| Crystal | Case | Functional | Q<sub>Bader</sub> (mean) of added Br bound to 2 Sr [e] | Mean Br-Sr bond distance for added Br coordinated to 2 Sr [angstrom] |
|---|---|---|---|---|
| hydroxylated, reconstructed SrO-terminated (001) surface of tetragonal SrTiO<sub>3</sub>, with OH bridging two Sr and lattice OH, after replacing 1.7 OH per nm² by Br | lateral cell area of 1.21 nm² | r²SCAN+rVV10 | -0.79 | 3.129 |